First-principles data

triclinic C11H9CeN2O7 [P-1] by r2SCAN+rVV10 => mean Bader charge (N) -1.34 e, mean Bader charge (H) 0.27 e, mean Bader charge (Ce) 2.29 e, mean Bader charge (C) 0.63 e, mean Bader charge (O) -1.28 e
tetragonal Y3Rh2Pt [P4/mmm] by r2SCAN => mean Bader charge (Y) 1.66 e, mean Bader charge (Rh) -1.63 e, mean Bader charge (Pt) -1.72 e
hexagonal LiMg4Ru2H13 [P63/mmc] by r2SCAN => mean Bader charge (Li) 0.90 e, mean Bader charge (Mg) 1.70 e, mean Bader charge (Ru) -0.38 e, mean Bader charge (H) -0.53 e
tetragonal Pd7ZnP2 [I4/mmm] by r2SCAN => mean Bader charge (Pd) -0.09 e, mean Bader charge (Zn) 0.56 e, mean Bader charge (P) 0.05 e
monoclinic K2BaNpTe4 [P2/m] by r2SCAN+rVV10 => mean Bader charge (K) 0.80 e, mean Bader charge (Ba) 1.38 e, mean Bader charge (Np) 1.76 e, mean Bader charge (Te) -1.18 e
monoclinic C17H11IN6 [Cc] by r2SCAN+rVV10 => mean Bader charge (C) 0.42 e, mean Bader charge (H) 0.10 e, mean Bader charge (N) -1.25 e, mean Bader charge (I) -0.71 e
rhombohedral La8IrSe4S3 [R-3m] by r2SCAN+rVV10 => mean Bader charge (La) 1.57 e, mean Bader charge (Ir) -2.16 e, mean Bader charge (Se) -1.44 e, mean Bader charge (S) -1.55 e
rocksalt PaP by r2SCAN => mean Bader charge (Pa) 1.76 e, mean Bader charge (P) -1.76 e
triclinic Hf7ZrO16 [P-1] by r2SCAN => mean Bader charge (Hf) 2.73 e, mean Bader charge (Zr) 2.69 e, mean Bader charge (O) -1.36 e
monoclinic YAtBr2 [C2/m] by r2SCAN+rVV10 => mean Bader charge (Y) 2.03 e, mean Bader charge (At) -0.60 e, mean Bader charge (Br) -0.71 e
rhombohedral NaCa3RhO6 [R-3c] by r2SCAN => mean Bader charge (Na) 0.85 e, mean Bader charge (Ca) 1.59 e, mean Bader charge (Rh) 1.72 e, mean Bader charge (O) -1.22 e
tetragonal Ca2FeIr3Ge4 [P-4m2] by r2SCAN => mean Bader charge (Ca) 1.43 e, mean Bader charge (Fe) 0.35 e, mean Bader charge (Ir) -1.26 e, mean Bader charge (Ge) 0.14 e
orthorhombic SrZn2 [Imma] by r2SCAN => mean Bader charge (Sr) 1.30 e, mean Bader charge (Zn) -0.65 e
orthorhombic Ti6Pd5Cu [Immm] by r2SCAN => mean Bader charge (Ti) 1.22 e, mean Bader charge (Pd) -1.30 e, mean Bader charge (Cu) -0.84 e
orthorhombic EuAl [Pmmn] by r2SCAN => mean Bader charge (Eu) 0.97 e, mean Bader charge (Al) -0.97 e
orthorhombic PbUF6 [Cmme] by r2SCAN+U => mean Bader charge (Pb) 1.67 e, mean Bader charge (U) 2.91 e, mean Bader charge (F) -0.76 e
trigonal Ba3AlSb2O9 [P-3m1] by r2SCAN => mean Bader charge (Ba) 1.58 e, mean Bader charge (Al) 2.58 e, mean Bader charge (Sb) 2.71 e, mean Bader charge (O) -1.42 e
monoclinic P4S7 [P21/c] by r2SCAN+rVV10 => mean Bader charge (P) 1.16 e, mean Bader charge (S) -0.66 e
monoclinic Zr2SeS2 [C2/c] by r2SCAN => mean Bader charge (Zr) 1.90 e, mean Bader charge (Se) -1.17 e, mean Bader charge (S) -1.32 e
freieslebenite (AgPbSbS3) by r2SCAN => mean Bader charge (Ag) 0.45 e, mean Bader charge (Pb) 1.10 e, mean Bader charge (Sb) 1.21 e, mean Bader charge (S) -0.92 e
rhombohedral Mg2Pt3Ga [R-3m] by r2SCAN => mean Bader charge (Mg) 1.63 e, mean Bader charge (Pt) -1.29 e, mean Bader charge (Ga) 0.62 e
monoclinic Al(NH3)2F3 [C2/m] by r2SCAN+rVV10 => mean Bader charge (Al) 2.61 e, mean Bader charge (N) -1.31 e, mean Bader charge (H) 0.45 e, mean Bader charge (F) -0.89 e
orthorhombic Y4N2Te3 [Pnna] by r2SCAN+rVV10 => mean Bader charge (Y) 1.94 e, mean Bader charge (N) -1.86 e, mean Bader charge (Te) -1.35 e
orthorhombic Ti2Ta2VB6 [Cmmm] by r2SCAN => mean Bader charge (Ti) 1.38 e, mean Bader charge (Ta) 0.98 e, mean Bader charge (V) 1.29 e, mean Bader charge (B) -1.00 e